Simulation summary

Within MACE-MPA-0 (machine-learned potential), MoCo4Ni3 (space group P-4m2) is found to have an elastic stiffness coefficient c44 of 144.5 GPa, a VRH Poisson's ratio of 0.275, a polycrystalline longitudinal elastic wave velocity v_l of 6.284 km/s, a polycrystalline shear wave velocity of 3.501 km/s and a θ_D from elastic constants of 516.3 K.

Within PET-OMat-S (machine-learned potential), IrCo2Ag (space group P4/mmm, no. 123) is found to have an elastic stiffness coefficient c44 of 96.46 GPa, a VRH Poisson's ratio of 0.327, a polycrystalline longitudinal elastic wave velocity v_l of 4.583 km/s, a polycrystalline shear wave velocity of 2.325 km/s and a θ_D from elastic constants of 324.7 K.

ZrTi2MoN4 (space group P4/mmm, no. 123) was studied in MACE-MPA-0 (machine-learned potential), where its elastic stiffness coefficient c44 equals 64.19 GPa.

Within PET-OMat-S (machine-learned potential), TiSiC2 (space group P63mc) is found to have an elastic stiffness coefficient c44 of 57.65 GPa.

Within MACE-MPA-0+D3(BJ) (machine-learned potential), In4Se3S (space group P3m1) is found to have an elastic stiffness coefficient c44 of 10.24 GPa.

GaSbO4 (space group P3121) was studied in SevenNet-0 (machine-learned potential), where its elastic stiffness coefficient c44 equals 17.36 GPa, its VRH Poisson's ratio equals 0.277, its polycrystalline longitudinal elastic wave velocity v_l equals 3.120 km/s, its polycrystalline shear wave velocity equals 1.732 km/s and its θ_D from elastic constants equals 227.2 K.

WMo5N6 (space group P-3m1) was studied in PET-OMAD-S (machine-learned potential), where its elastic stiffness coefficient c44 equals 289.0 GPa.

Within DFT-LDA, ZrSe2 (space group P-3m1, no. 164) (pressure: 3 GPa) is found to have an elastic stiffness coefficient c44 of 25.96 GPa and a VRH Poisson's ratio of 0.239.